First-principles data

Task: estimate the RPBE//r²SCAN+rVV10 result for the etch step *Zn + *OH + HF(g) → *Zn-F + H2O(g) (HF turning OH into H2O, with its F going to Zn) on amorphous InGaZnO4 with 6.9 OH per nm² (1.16 nm² cell) (remark: not checked against measurements; one patch of a glass that a learned potential made; the surface is metastable, as it has a lower form).
Answer: initial-state adsorption energy E_ads (negative values indicate binding) -0.66 eV, E_rxn, isolated reactants to isolated products 0.29 eV, minimum ΔE_rxn over the sites sampled (separated reactants → separated products) -0.34 eV and E(adsorbed products) − E(separated reactants) -0.65 eV

Q: What does r²SCAN+rVV10 give for the etch step (*Ge)(*GeH)2Ge(OCH3) + H2O(g) → (*Ge)(*GeH)Ge(OCH3)(OH) + *GeH2 (H2O breaking the Ge-Ge chain bond) on (110) surface of germanium with every outermost atom terminated by a single hydrogen atom (1.36 nm² cell) (remark: not checked against measurements)?
A: The binding energy of the reactant to the surface (negative if bound) is -0.29 eV and the product energy minus the sum of the isolated reactant energies is 0.90 eV.

Task: estimate the HSE06-D3(BJ)//r²SCAN+rVV10 result for the etch step *GaF + *NH + HF(g) → *GaF-F + *NH-H (HF splitting its H-F bond over GaF and NH) on GaN(101̄0) surface passivated with one fluorine atom on every top-layer gallium and one hydrogen atom on every top-layer nitrogen (0.99 nm² cell) (remark: not checked against measurements).
Answer: binding energy of the reactant to the surface (negative if bound) -0.54 eV and product energy minus the sum of the isolated reactant energies 0.93 eV

Task: estimate the r²SCAN+rVV10 result for the ligand transfer F* + B(CH3)3 → CH3* + BF(CH3)2, which hands CH3 to a top Al atom (originally bonded to 3 O and 3 F) on surface-fluorinated α-Al₂O₃(0001), 15.3 F nm⁻² (1.37 nm² cell) (remark: not checked against measurements).
Answer: initial-state adsorption energy E_ads (negative values indicate binding) -0.31 eV and reaction energy ΔE = E(separated products) − E(separated reactants), lowest-energy surface structure found 1.37 eV